Calculations on ZnAg3Zr4Bi4 in I4mm with DFT-PBEsol yield a wavenumber of the lowest-lying optical phonon at the Brillouin zone centre (negative if imaginary) of 56.96 cm^-1. With HSE12, we obtain for Ru<sub>2</sub>NbTi in P4/mmm, no. 123 (+2.4% shear, axes [100] and [001]) a wavenumber of the lowest-lying optical phonon at the Brillouin zone centre (negative if imaginary) of 139.1 cm^-1. Calculations on Ba2RuBO6 in Fm-3m with DFT-PBEsol (remark: not the ground state; doubtful) yield a wavenumber of the lowest-lying optical phonon at the Brillouin zone centre (negative if imaginary) of -644.8 cm^-1. Calculations on HfCdO<sub>3</sub> in R-3, no. 148 (in the CaHfO<sub>3</sub> lattice) with DFT-PBEsol yield a wavenumber of the lowest-lying optical phonon at the Brillouin zone centre (negative if imaginary) of 96.53 cm^-1, a direction-averaged optical dielectric constant of 4.772, a directionally averaged long-wavelength refractive index of 2.184 and a birefringence Δn (n<sub>e</sub> − n<sub>o</sub>) of -0.068. Calculations on Al<sub>3</sub>Mg<sub>3</sub>Sb<sub>3</sub>SO<sub>2</sub> in Cm, no. 8 with SevenNet-l3i5 (machine-learned potential) (remark: doubtful: the cell's symmetry or starting geometry may have kept it from a lower structure) yield a wavenumber of the lowest-lying optical phonon at the Brillouin zone centre (negative if imaginary) of 41.09 cm^-1. With DFT-r2SCAN, we obtain for Ba<sub>3</sub>SrS<sub>4</sub> in P4/mmm, no. 123 a wavenumber of the lowest-lying optical phonon at the Brillouin zone centre (negative if imaginary) of 48.51 cm^-1, an average lattice thermal conductivity at 300 K of 4.676 W/m-K, a κ<sub>lat</sub> ⊥ c at 300 K of 4.994 W/m-K, a lattice thermal conductivity parallel to c (300 K) of 4.041 W/m-K and an orientation-averaged phonon thermal conductivity at 300 K for isotopically pure material of 4.694 W/m-K. With DFT-r2SCAN, we obtain for Mg<sub>2</sub>SrP<sub>2</sub> in P-3m1, no. 164 (uniaxial strain ε = +2.4% along [0001]) a wavenumber of the lowest-lying optical phonon at the Brillouin zone centre (negative if imaginary) of 121.2 cm^-1, an average lattice thermal conductivity at 300 K of 6.732 W/m-K, a κ<sub>lat</sub> ⊥ c at 300 K of 7.519 W/m-K, a lattice thermal conductivity parallel to c (300 K) of 5.159 W/m-K and an orientation-averaged phonon thermal conductivity at 300 K for isotopically pure material of 6.835 W/m-K. Calculations on CsRbNaAlH6 in F-43m (-0.5% biaxial strain in the (001) plane) with DFT-r2SCAN yield a wavenumber of the lowest-lying optical phonon at the Brillouin zone centre (negative if imaginary) of 86.15 cm^-1, a direction-averaged optical dielectric constant of 3.290, a directionally averaged long-wavelength refractive index of 1.814 and a birefringence Δn (n<sub>e</sub> − n<sub>o</sub>) of 0.003. Calculations on SnSrNa<sub>2</sub>S<sub>4</sub> in I-42m, no. 121 with DFT-r2SCAN yield a wavenumber of the lowest-lying optical phonon at the Brillouin zone centre (negative if imaginary) of 39.14 cm^-1, a direction-averaged optical dielectric constant of 4.712, a directionally averaged long-wavelength refractive index of 2.171 and a birefringence Δn (n<sub>e</sub> − n<sub>o</sub>) of 0.019. With PET-OMat-S (machine-learned potential), we obtain for MnTa<sub>3</sub> in Cmmm, no. 65 (in the W<sub>3</sub>Mn lattice) a wavenumber of the lowest-lying optical phonon at the Brillouin zone centre (negative if imaginary) of 84.97 cm^-1. With DFT-PBEsol, we obtain for AuGeAs in P3m1 a wavenumber of the lowest-lying optical phonon at the Brillouin zone centre (negative if imaginary) of 106.0 cm^-1. Calculations on Y<sub>5</sub>SbP<sub>4</sub> in Immm, no. 71 (+2.25% shear, axes [010] and [001]) with SevenNet-0 (machine-learned potential) yield a wavenumber of the lowest-lying optical phonon at the Brillouin zone centre (negative if imaginary) of 55.15 cm^-1. With SevenNet-l3i5 (machine-learned potential), we obtain for ScAuCo4 in F-43m a wavenumber of the lowest-lying optical phonon at the Brillouin zone centre (negative if imaginary) of 87.57 cm^-1. Calculations on Sn<sub>3</sub>S<sub>2</sub>Se<sub>4</sub> in P-3m1, no. 164 (biaxially strained by +4.5% in the (0001) plane, cell otherwise fixed) with r2SCAN+D3(BJ) yield a wavenumber of the lowest-lying optical phonon at the Brillouin zone centre (negative if imaginary) of 16.08 cm^-1. With DFT-PBEsol, we obtain for CsCO<sub>3</sub> in R-3c, no. 167 a wavenumber of the lowest-lying optical phonon at the Brillouin zone centre (negative if imaginary) of 18.13 cm^-1. With DFT-HSE06, we obtain for Au<sub>5</sub>Ti in Cmmm, no. 65 a wavenumber of the lowest-lying optical phonon at the Brillouin zone centre (negative if imaginary) of 53.85 cm^-1.